KAlTe2 in I-42d
functional: r2SCAN
ρ_calc: 3.67 g/cm^3
energy above the lowest-energy combination of other phases: 38 meV atom⁻¹
atomisation energy per atom: 3.18 eV/atom